DFT results

With HSE06, we obtain for a Ga_Zn-O_i pair in InGaZnO4 (indium gallium zinc oxide) [P2/m] (cation-ordered phase, lowest-total-energy configuration at each defect charge) (remark: the pair may not be bound; not checked against measurements) a (+/-) level relative to the valence band maximum of 2.11 eV, a rate of change with pressure of ET − EV for the (+1/-1) level of -12 meV/GPa and a pressure coefficient of EC − ε(+1/-1) of 35 meV/GPa.
With HSE06, we obtain for interstitial selenium within the layer of free-standing single-layer 1T-PtSe2 (remark: the same atoms are lower as another defect; such values missed their lab check) a (0/-) level relative to the valence band maximum of 1.52 eV, a (0/-) level's depth below the conduction band minimum of 0.46 eV and a vacuum-aligned ε(0/-1) of -4.62 eV.
Calculations on Zn_i in 1T-hafnium(IV) sulfide with HSE06 + a hydrogenic model with r2SCAN's band mass (remark: a lower state may be missing; this method missed its lab check) yield a (2+/+) level relative to the valence band maximum of 1.74 eV, a (2+/+) level's depth below the conduction band minimum of 0.10 eV, a (+/0) level relative to the valence band maximum of 1.81 eV and a (+/0) level's depth below the conduction band minimum of 0.02 eV.
With DD-RSH-CAM, we obtain for Hf_Si in beta-trisilicon tetranitride (remark: spin-orbit coupling matters here, and is left out; less sure for a partly filled d or f shell; the carriers may be the host's own; a charge may not be stable) a (2-/4-) level relative to the valence band maximum of 6.30 eV and a (2-/4-) level's depth below the conduction band minimum of 0.58 eV.
With DD-RSH-CAM, we obtain for F_O in sinoite (disilicon dinitride oxide) (remark: the carriers may be the host's own; the host's gap may be too wide; this method missed its lab check) a (+/-) level relative to the valence band maximum of 5.10 eV and a (+/-) level's depth below the conduction band minimum of 3.01 eV.
Calculations on interstitial Ga in β-Ga2O3 [C2/m] (net spin 0 μB at charge +3 and 1 μB at charge +2) with HISS (remark: one charge is never the lowest (negative U); this method missed its lab check) yield a (3+/2+) level relative to the valence band maximum of 4.42 eV and a (3+/2+) level's depth below the conduction band minimum of 0.97 eV.
Calculations on substitutional defect Cr_Te in an unsupported 2H-MoTe2 sheet one monolayer thick with dielectric-dependent range-separated hybrid r2SCAN (remark: such values missed their lab check) yield a (+/0) level relative to the valence band maximum of 0.41 eV, a (+/0) level's depth below the conduction band minimum of 1.49 eV, a vacuum-aligned ε(+1/0) of -4.99 eV, a (0/-) level relative to the valence band maximum of 1.05 eV, a (0/-) level's depth below the conduction band minimum of 0.85 eV and a vacuum-aligned ε(0/-1) of -4.35 eV.
With HSE06 + a hydrogenic model with r2SCAN's band mass, we obtain for Ge_Ga in hexagonal gallium mononitride (remark: the host's gap may be too narrow; this method missed its lab check) a (+/0) level relative to the valence band maximum of 3.19 eV and a (+/0) level's depth below the conduction band minimum of 0.03 eV. When GaN (P63mc) is measured, the defect level below the conduction band is 30 meV (for Ge, donor, Ga site, optical studies).
With HISS, we obtain for Se_O in alpha-aluminum(III) oxide [R-3c] (overall spin moment 1 μB when the defect charge is +5, 0 μB when it is +4) (remark: it has rearranged away from the named sites; an unsure charge correction; this method missed its lab check) a (5+/4+) level relative to the valence band maximum of 1.61 eV and a (5+/4+) level's depth below the conduction band minimum of 7.83 eV.
Calculations on interstitial Ta in monoclinic HfO2 [P21/c] (net spin 0 μB at charge +1 and 1 μB at charge 0) with r2SCAN (remark: this method missed its lab check) yield a (+/0) level relative to the valence band maximum of 3.79 eV and a (+/0) level's depth below the conduction band minimum of 0.80 eV.
With rev-vdW-DF2, we obtain for interstitial hydrogen within the layer of free-standing single-layer 1T-ZrS2 (remark: the same atoms are lower as another defect; such values missed their lab check) a (+/-) level relative to the valence band maximum of 0.70 eV, a (+/-) level's depth below the conduction band minimum of 0.44 eV and a vacuum-aligned ε(+1/-1) of -5.89 eV.
Calculations on Pt_Hf in HfZrO4 (hafnium zirconate) [Pc] (overall spin moment 1 μB when the defect charge is +1, 0 μB when it is 0) with DD-r2SCAN yield a (+/0) level relative to the valence band maximum of 1.39 eV and a (+/0) level's depth below the conduction band minimum of 4.94 eV.
Calculations on Ru_Zr in m-zirconium(IV) oxide (overall spin moment 0 μB when the defect charge is -2, 1 μB when it is -3) with r2SCAN (remark: one charge is never the lowest (negative U); one charge would lose its carrier to a band; this method missed its lab check) yield a (2-/3-) level relative to the valence band maximum of 4.18 eV and a (2-/3-) level's depth below the conduction band minimum of -0.02 eV.
With r2SCAN with HSE06 band edges, we obtain for Se_O in B-ditantalum pentoxide (8f position, CN = 2 (Ta), average neighbour distance 1.92 Å) (remark: the host's gap is unsure) a (4+/2+) level relative to the valence band maximum of 2.50 eV, a (4+/2+) level's depth below the conduction band minimum of 2.24 eV, a (2+/0) level relative to the valence band maximum of 2.67 eV and a (2+/0) level's depth below the conduction band minimum of 2.07 eV.
With G₀W₀@r2SCAN + r2SCAN relaxation energies, we obtain for Au_i in w-aluminium nitride (remark: a lower state may be missing; spin-orbit coupling matters here, and is left out; less sure for a partly filled d or f shell; an unsure finite-size correction; the host's gap may be too narrow; not converged with the cell's size; not checked against measurements) a (2+/+) level relative to the valence band maximum of 0.25 eV.
With DD-RSH-CAM, we obtain for Y_Hf in HfSiO4 (hafnium(IV) silicate) [I41/amd] (remark: a lower state may be missing; a charge may not be stable; this method missed its lab check) a (0/-) level relative to the valence band maximum of 1.50 eV and a (0/-) level's depth below the conduction band minimum of 7.37 eV.
With r2SCAN+rVV10 with HSE06 band edges, we obtain for Sn_Se in alpha-germanium(II) selenide [Pnma] (remark: a charge may not be stable) a (0/-) level relative to the valence band maximum of 0.74 eV, a (0/-) level's depth below the conduction band minimum of 0.61 eV, a (-/2-) level relative to the valence band maximum of 0.80 eV and a (-/2-) level's depth below the conduction band minimum of 0.56 eV.
Calculations on Pt on Si's site in diamond cubic Si [Fd-3m] with G₀W₀@r2SCAN + r2SCAN relaxation energies (remark: spin-orbit coupling matters here, and is left out; less sure for a partly filled d or f shell; a charge may not be stable; not converged with the cell's size; not checked against measurements) yield a (2+/+) level relative to the valence band maximum of -0.01 eV. Experimentally, Si (Fd-3m) has a defect level above the valence band of 70 meV (for Pt, double donor, ++/+, approximate).
With r2SCAN+rVV10, we obtain for substitutional V on the Mo site in freestanding monolayer 2H-MoS2 (remark: such values missed their lab check) a (+/0) level relative to the valence band maximum of -0.26 eV, a (+/0) level's depth below the conduction band minimum of 2.03 eV, a vacuum-aligned ε(+1/0) of -6.42 eV, a (0/-) level relative to the valence band maximum of 0.61 eV, a (0/-) level's depth below the conduction band minimum of 1.16 eV and a vacuum-aligned ε(0/-1) of -5.55 eV.
With DD-RSH-CAM, we obtain for Si_i in B3 aluminium arsenide (remark: a lower state may be missing; a charge may not be stable; the guest may have taken a host atom's site; this method missed its lab check) a (4+/2+) level relative to the valence band maximum of 0.19 eV and a (4+/2+) level's depth below the conduction band minimum of 2.04 eV.
With rev-vdW-DF2, we obtain for substitutional defect Cu_W in an unsupported 2H-WSe2 sheet one monolayer thick (remark: such values missed their lab check) a (+/0) level relative to the valence band maximum of 0.02 eV, a (+/0) level's depth below the conduction band minimum of 1.58 eV, a vacuum-aligned ε(+1/0) of -5.29 eV, a (0/-) level relative to the valence band maximum of 1.02 eV, a (0/-) level's depth below the conduction band minimum of 0.58 eV and a vacuum-aligned ε(0/-1) of -4.30 eV.
Calculations on Cr_Si in α-quartz silicon(IV) oxide [P3221] with HSE06 (remark: less sure for a partly filled d or f shell; the host's gap may be too narrow; this method missed its lab check) yield a (+/0) level relative to the valence band maximum of 1.57 eV, a (+/0) level's depth below the conduction band minimum of 6.25 eV, a (0/-) level relative to the valence band maximum of 4.63 eV, a (0/-) level's depth below the conduction band minimum of 3.19 eV, a (-/2-) level relative to the valence band maximum of 7.22 eV and a (-/2-) level's depth below the conduction band minimum of 0.60 eV.
Calculations on interstitial B in Si2CN4 [Aea2] with DD-RSH-CAM (remark: a lower state may be missing; this method missed its lab check) yield a (3+/+) level relative to the valence band maximum of 2.00 eV, a (3+/+) level's depth below the conduction band minimum of 5.46 eV, a (+/0) level relative to the valence band maximum of 3.88 eV, a (+/0) level's depth below the conduction band minimum of 3.59 eV, a (0/-) level relative to the valence band maximum of 4.62 eV and a (0/-) level's depth below the conduction band minimum of 2.85 eV.
Calculations on B_Ge in zincblende GeSi with DD-RSH-CAM + a hydrogenic model with r2SCAN's band mass (remark: this method missed its lab check) yield a (0/-) level relative to the valence band maximum of 0.03 eV and a (0/-) level's depth below the conduction band minimum of 0.98 eV.